Simulation summary

| Crystal | Space group | Case | Method | Result |
|---|---|---|---|---|
| Cu11In9 | P2/m | - | r2SCAN | D(E) averaged from about 0.4 eV below to about 0.4 eV above EF 0.243 states/eV per atom |
| Ta4IrCo | P4/mcc | neutral Co vacancy, 24-atom cell | N12 | D(E) averaged from about 0.4 eV below to about 0.4 eV above EF 0.960 states/eV per atom |
| AuLa₂Mg₄Pd | #38 | nickel at the gold position (Ni_{Au}), 1 in every 4 substituted | HSE06 | D(E) averaged from about 0.4 eV below to about 0.4 eV above EF 0.478 states/eV per atom |
| Ag₂CoCu | #25 | manganese at the copper position (Mn_{Cu}), with 25% manganese | v2-sregTM | D(E) averaged from about 0.4 eV below to about 0.4 eV above EF 0.596 states/eV per atom; spin polarization near the Fermi level -47.13 %; total spin moment per cell 11.11 μB; highest spin moment of any atom 3.821 μB |
| C11b HfPd₂ | - | - | r2SCAN | D(E) averaged from about 0.4 eV below to about 0.4 eV above EF 0.523 states/eV per atom |
| Ag₂PtSr₅ | #15 | - | HSE06 | D(E) averaged from about 0.4 eV below to about 0.4 eV above EF 0.517 states/eV per atom |
| EuSi₂Zn₂ | #69 | - | mBEEF | D(E) averaged from about 0.4 eV below to about 0.4 eV above EF 0.343 states/eV per atom; spin polarization near the Fermi level 52.68 %; highest spin moment of any atom 6.695 μB |
| SrNiSnSi | Pm | - | HSE06 | D(E) averaged from about 0.4 eV below to about 0.4 eV above EF 0.367 states/eV per atom; ΔE_mix vs. Cmcm SrNiSi₂ and Cmcm SrNiSn₂ 56.19 meV atom⁻¹ |
| W2C | P-31m | Sc substituting for W, 1 in 18 | N12 | D(E) averaged from about 0.4 eV below to about 0.4 eV above EF 0.503 states/eV per atom |
| In₃N₂P | #156 | neutral indium vacancy (V_{In}) (site 6 of 6), periodic cell with 36 atoms | r2SCAN | D(E) averaged from about 0.4 eV below to about 0.4 eV above EF 0.326 states/eV per atom |
| AlNTi₂ MAX phase | - | - | HSE06 | D(E) averaged from about 0.4 eV below to about 0.4 eV above EF 0.333 states/eV per atom |
| NaZnSb | P4/nmm | under -1.5% of biaxial strain in the (001) plane | TPSS | D(E) averaged from about 0.4 eV below to about 0.4 eV above EF 0.107 states/eV per atom |
| Ag5Al | P4/mmm | - | r2SCAN | D(E) averaged from about 0.4 eV below to about 0.4 eV above EF 0.270 states/eV per atom |
| Pd2AgSn4 | C2/m | - | r2SCAN | D(E) averaged from about 0.4 eV below to about 0.4 eV above EF 0.357 states/eV per atom |
| Ag2CuSn | P4/mmm | - | optB88-vdW | D(E) averaged from about 0.4 eV below to about 0.4 eV above EF 0.307 states/eV per atom |
| BaP₂Pd₄Sn | #123 | neutral phosphorus-on-palladium antisite defect (P_{Pd}), periodic cell with 32 atoms | HSE06 | D(E) averaged from about 0.4 eV below to about 0.4 eV above EF 0.395 states/eV per atom |